formula	symmetry	case	functional	remark	result
amorphous HfO2 with 6.7 OH per nm²	-	band of the O-H stretch of weakly hydrogen-bonded OH bonded to two Hf (the higher in wavenumber of 2 such; 2 modes per cell) at the reacting site after the step O-H* + HfCl4 → O-HfCl3* + HCl, 1.2 nm² cell	r²SCAN+rVV10	not checked against measurements; one small patch, and a learned potential made the glass; the product may have lower forms	IR intensity per cell with the field normal to the surface 58 km/mol
gallium zinc oxide (amorphous, 1 Ga per 1 Zn)	-	Ga atom (bonded to 4 O; 3.78 Å from the defect) at an O vacancy with one H 2.2 Å away (charge -1; as H on metal; the missing O was bonded to 2 Ga and 2 Zn; the metals nearest to the vacant site are Ga at 1.4 Å, Ga at 1.6 Å, Zn at 2.1 Å, Zn at 2.6 Å and Zn at 2.7 Å)	HSE06 on r²SCAN geometries	such values missed their lab check; a learned potential made the glass; metals trap two of the electrons	nuclear quadrupole coupling constant C_Q of ⁷¹Ga 14.2 MHz
hydroxyl-covered α-Al2O3(0001) bearing 5.1 bridging and 5.1 terminal OH per nm²	-	C atom (bonded to 2 H, O and C) of intact adsorbed EtOH, coverage 0.73 per nm²	r²SCAN ΔSCF on r²SCAN+rVV10 geometries	not checked against measurements; a bond of the surface opens	ΔE_B C 1s (ref. C bonded to 2 H, O and C in gaseous EtOH) 0.99 eV; initial-state part of the C 1s shift (relative to C bonded to 2 H, O and C in gaseous EtOH) 2.02 eV; final-state (screening) part of the C 1s shift (relative to C bonded to 2 H, O and C in gaseous EtOH) -1.03 eV
(10-10)-oriented GaN whose outermost Ga atoms each carry one NH2 and whose outermost N atoms each carry one H	-	Cl atom (no bond to the surface; accepting 5 H bonds from N) of reacted HCl (split into Cl (with no bond to the surface) and H (on N)), coverage 1.01 per nm²	r²SCAN on r²SCAN+rVV10 geometries	other products may be lower	ground-state q_Bader(Cl) -0.78 e; final-state partial charge on Cl from Bader analysis, including the charge of the core hole 0.01 e; change in adsorbate Bader electron population from the ground state to the core-hole state (overestimates electron transfer) 0.20
monoclinic Hf0.5Zr0.5O2 (P21/c) missing 3.12% of its O atoms, with the resulting vacancies uncompensated	-	clamped to the polar phase's (111) plane at +2% biaxial strain, in its own lowest orientation, one quasi-random Hf16Zr16O62 cell	r²SCAN+rVV10	not checked against measurements	ΔE vs. polar Pca21 film -11.7 meV per formula unit
amorphous AlOF model	-	ligand transfer F* + AlH(CH3)2 → H* + AlF(CH3)2, which hands H to a top Al atom (originally bonded to 4 F and 2 O), 1.39 nm² cell	rev-vdW-DF2//r²SCAN+rVV10	not checked against measurements; one site of one small amorphous model; the starting site has a lower form	ΔE_min of the bound states found relative to the separated reactants -1.94 eV
indium zinc oxide (amorphous, 5 In per 1 Zn)	-	O atom (bonded to 3 In; 3.59 Å from the defect) at interstitial H (charge +1; as a hydroxyl; nearest metals Zn at 2.5 Å, Zn at 2.5 Å, In at 2.7 Å, In at 2.7 Å and In at 2.8 Å)	r²SCAN	such values missed their lab check; a learned potential made the glass	¹⁷O quadrupole coupling constant (C_Q) 5.23 MHz; asymmetry η_Q of the quadrupole coupling tensor 0.37
rutile germanium oxide	No. 136	niobium incorporated on the germanium sublattice, net spin 0 μB at charge +1 and 1 μB at charge 0	HISS	such values missed their lab check	emission linewidth at 0 K for electron capture by the +1 charge state 0.61 eV; 0 K emission peak width (FWHM) for capture of a VBM hole by the 0 charge state 0.61 eV
InGaZnO4 with an amorphous structure	-	O atom (bonded to 3 Ga and 1 Zn; 2.43 Å from the defect) at an O vacancy holding one H (charge -1; as H on metal; the missing O was bonded to 2 In and 1 Zn; nearest metals In at 1.8 Å, In at 1.9 Å, Zn at 2.2 Å, Ga at 2.8 Å and Ga at 3.0 Å)	HSE06 on r²SCAN geometries	such values missed their lab check; a learned potential made the glass; the structure isn't a minimum in HSE06; it may ionize in a larger cell; metals trap two of the electrons, and in HSE06 such forms are almost never as stable as charge +1	¹⁷O quadrupole coupling constant (C_Q) 3.69 MHz
zinc-blende ZnS	No. 216	complex of silver incorporated on the zinc sublattice and a zinc monovacancy, in its lowest form at each charge	DD-r²SCAN	the pair may not be bound; not checked against measurements	lowest diagonal component of the elastic dipole tensor in its principal axes, for charge state -3 and a Fermi level at the valence band edge (positive if it swells the crystal) -0.1 eV; elastic dipole P_mid (intermediate eigenvalue, positive for outward expansion of the crystal), charge -3, E_F = VBM 0.3 eV; highest principal component of the elastic dipole tensor, P_max (charge state -3, Fermi level at the valence band maximum, positive for expansion of the host) 0.9 eV
Al(CH3CH(CH2)CH3)2(dmap) adsorbed on Al/Cu-terminated θ-CuAl2(101)	-	dmap: 1-dimethylamino-2-propoxide	detailed balance with unit sticking on rev-vdW-DF2	this method missed its lab check on binding energies	base-10 logarithm of the desorption rate constant in s⁻¹ at 200 °C 1.9; base-10 logarithm of the desorption rate constant in s⁻¹ at 300 °C 4.8; base-10 logarithm of the desorption rate constant in s⁻¹ at 400 °C 6.9
cubic Y2O3	Ia-3	Co on Y's site, charge -2, spin 1, on the Y site with 6 O at a mean 2.28 Å, about C1 symmetry, nucleus: Co with 3 O at 2.01 to 2.09 Å, part of the defect and with the most spin	PBEsol on HSE06 geometries	transition-metal guests' couplings missed their lab check; the orbital term is left out, and may be large	⁵⁹Co isotropic hyperfine parameter a -212 MHz; anisotropic ⁵⁹Co hyperfine parameter b (A∥ = a + 2b) -75.2 MHz
single Tl impurity atom in fluorosilicate glass (FSG) (SiOF) with 7% F	-	mean over cells' lowest sites	r²SCAN+rVV10 on r²SCAN geometries	not checked against measurements; the glass is a bond-switching model; a charge between them is left out, as it didn't stay on the guest; inside a band	trap level E_t − E_v (3+/+) -1.71 eV
amorphous indium gallium zinc oxide with an atomic ratio of In:Ga:Zn = 3:1:1	-	O atom (bonded to 1 In and 2 Ga; 2.78 Å from the defect) at an O vacancy holding two H (charge +2; as one H on metal and a hydroxyl; the missing O was bonded to 2 In and 1 Ga; nearest metals Ga at 1.7 Å, In at 2.3 Å, In at 2.9 Å, In at 3.3 Å and Zn at 3.4 Å)	r²SCAN	not checked against measurements; a learned potential made the glass; includes a lasting rearrangement of the glass; without the cell's charged background, about 0.2 eV higher per unit of positive charge; with the core hole its sign may differ	O 1s BE shift (initial state only) vs. mean O BE of the defect-free film 0.02 eV; initial-state chemical shift of the O 1s XPS binding energy from the same atom's defect-free value 0.36 eV
gas-phase dissociative electron attachment e⁻ + WCl5(NEt2) → WCl4(NEt2) + Cl⁻	-	-	ωB97M-V//ωB97X-D3(BJ)	not checked against measurements; far from the other functionals	thermodynamic threshold energy at 0 K -1.66 eV
hafnium mononitride	No. 225	iridium diffusion by exchange with a vacancy, on N's site, paired with a vacancy of N	r²SCAN	not checked against measurements; activation energies built on it missed their lab check	3D migration barrier 3.23 eV; highest saddle-point energy for solute jumps, relative to the most stable solute–vacancy pair 2.84 eV
A-lanthanum(III) oxide	-	complex of zirconium incorporated on the lanthanum sublattice and a lanthanum monovacancy, in its lowest form at each charge	r²SCAN	one charge would lose its carrier to a band; not checked against measurements	trap level E_t − E_v (2-/3-) 4.25 eV; ∂(ε(-2/-3) − E_VBM)/∂P 17 meV/GPa; ∂(E_CBM − ε(-2/-3))/∂P -15 meV/GPa
aluminium nitride	-	molybdenum incorporated on the aluminum sublattice, net spin 0 μB at charge +3 and 1 μB at charge +2	r²SCAN	such values missed their lab check	emission linewidth at 0 K for electron capture by the +3 charge state 0.56 eV
CH2CCHCC on Al-terminated NiAl(100)	-	-	optB88-vdW//rev-vdW-DF2	the same calculation in rev-vdW-DF2 missed its lab check	formation energy with CH4(g) and H2(g) as reference states 5.63 eV
Si(100)-(2×1):Cl with Cl–Si–Si–Cl dimers	-	O atom (in C4H12O4Ti; bonded to C and Ti; O-C 1.40 Å, O-Ti 1.81 Å; one of 2 alike) of reacted Ti(OMe)4 (turned into C4H12ClO4Ti (with Cl from the slab, on Si)), coverage 0.85 per nm²	r²SCAN+rVV10	other products may be lower	height h above the top non-H atom of the adsorbate-free slab 1.8 Å
monolayer of MoS2, then modified (S replaced by Cl: 2.9 per nm²)	-	recoil ejection of MoCl2 from the surface, kick along the outward normal to the group MoCl2 as a whole with ligands that it shared with its neighbours, which has 4 Mo-S and 4 Cl-Mo bonds to the surface and whose Mo lies 1.90 Å below the highest atom, 1.40 nm² cell at 0 K	r²SCAN+rVV10 on r²SCAN geometries	not checked against measurements	unrelaxed removal energy of neutral MoCl2 (all atoms fixed) 10.52 eV
(0001) face of wurtzite-structure ZnO after hydroxylation, carrying 5.6 OH bridges per nm²	-	surface Zn atom (bonded to 4 O; 1.3 Å below the adsorbate-free surface's top heavy atom; one of 2 alike) beside intact adsorbed BF3, coverage 0.92 per nm²	r²SCAN ΔSCF on r²SCAN+rVV10 geometries	its lab check passed, but had no case like this; the slab has an unscreened polarization field; a bond of the surface opens	ΔBE_final(Zn 2p3/2) vs. substrate peak 0.26 eV
the gas-phase dissociative ionization e⁻ + SiF3(NHtBu) → SiF3 + NHtBu⁺ (rearranged) + 2 e⁻	-	-	CCSD(T)//ωB97X-D3(BJ)	not checked against measurements	thermodynamic threshold energy at 0 K 9.96 eV
interstitial O in a stack of amorphous Al2O3 between TiN(001) electrodes with 5.2 more O per nm²	-	3.6 Å from the electrode's outer plane at interface 1, in the amorphous Al2O3, 8.6×10¹³ per cm²	r²SCAN	one site in one model; includes another atom's leaving its site	Bader electrons gained by the electrode from the defect -0.80; Bader partial charge of O -1.70 e; d_min of the O atom (bond to Al) 1.770 Å